We ran r²SCAN on the Pb3Sc5 (11-22) surface (P63/mcm, hexagonal) and found that its work function is 3.76 eV. When the (121) surface of Sc3Co4P4 (Immm) is calculated with r²SCAN, the work function is 4.16 eV. When the (01-18) surface of Mg4Ag3Sn (R-3m) is calculated with r²SCAN, the work function is 4.04 eV. We ran r²SCAN on the (10-10) surface of W2Mn3Si (P63/mmc) and found that its work function is 4.53 eV. We ran r²SCAN on the In3HfMg2 (010) surface (Cmmm, orthorhombic) and found that its work function is 3.99 eV. We ran r2SCAN+rVV10 on the HgGeTe (100) surface (Imm2, orthorhombic) and found that its work function is 4.45 eV. When a (100)-oriented surface of white tin (Sn) is calculated with r²SCAN, the work function is 4.19 eV. When the (100) surface of Sn (I41/amd) is measured, the work function is 4.4 eV ((100) face). We ran r2SCAN+rVV10 on the InNbRh2 (110) surface (Fm-3m, cubic) and found that its work function is 4.55 eV. We ran r²SCAN on the beta-AlCo (111) surface and found that its work function is 4.43 eV. When the (210) surface of CsCl-type MgRh (Pm-3m) is calculated with r²SCAN, the work function is 4.00 eV. When the (110) surface of TaMo (Pm-3m) is calculated with r2SCAN+rVV10, the work function is 4.77 eV. When the ZnAgCa2 (110) surface (P4/mmm, tetragonal) is calculated with r2SCAN+rVV10, the work function is 3.06 eV. When the NbTe3 (10-1) surface (P21/m, monoclinic) is calculated with r2SCAN+rVV10, the work function is 4.63 eV. We ran r²SCAN on the (10-12) surface of Hf3C2N (P-3m1) and found that its work function is 2.98 eV. We ran r²SCAN on the (110) surface of Y2AgGa (Fm-3m) and found that its work function is 3.58 eV. When the GaAu5Ag (111) surface (P4/mmm, tetragonal) is calculated with r²SCAN, the work function is 4.85 eV. We ran r²SCAN on the (112) surface of WCoSi (Pnma) and found that its work function is 4.73 eV. When the CdLi8 (110) surface (I4/mmm, tetragonal) is calculated with r²SCAN, the work function is 3.14 eV. We ran r2SCAN+rVV10 on the Sr2Sb (0001) surface (R-3m, rhombohedral) and found that its work function is 2.64 eV. We ran r²SCAN on the (103) surface of C11b NbSi2 (I4/mmm) and found that its work function is 4.39 eV. As measured, NbSi2 (P6222) has a work function of 4.18 eV (298 K). When the Ga2Ta3N (310) surface (P4132, cubic) is calculated with PBEsol, the work function is 4.23 eV. We ran r2SCAN+rVV10 on the Bi2AsTe (0001) surface (R-3m, rhombohedral) and found that its work function is 4.54 eV. We ran PBEsol on the Pd7Fe5 (111) surface (P4/mmm, tetragonal) and found that its work function is 4.57 eV. When the GaBe2Ti2 (061) surface (Cmmm, orthorhombic) is calculated with r²SCAN, the work function is 4.25 eV. When the (120) surface of HfNb4Sb4 (I4/m) is calculated with r²SCAN, the work function is 4.67 eV. When the Pd4Nb5P4 (100) surface (I4/m, tetragonal) is calculated with r²SCAN, the work function is 4.34 eV. When the (111) surface of V5Si4 (Pnma) is calculated with r²SCAN, the work function is 4.33 eV. We ran r²SCAN on the (001) surface of Pd3Al2 (I4/mmm) and found that its work function is 4.84 eV. When the In2ScTe4 (0001) surface (R-3m, rhombohedral) is calculated with rev-vdW-DF2, the work function is 4.20 eV. When the Zn9Ni2Y3 (001) surface (Immm, orthorhombic) (no spin) is calculated with r²SCAN, the work function is 3.23 eV. When the Rh3HfB (310) surface (Pm-3m, cubic) is calculated with r²SCAN, the work function is 4.48 eV. We ran r²SCAN on the (001) surface of Ag4TeS5 (I4/m) and found that its work function is 4.87 eV.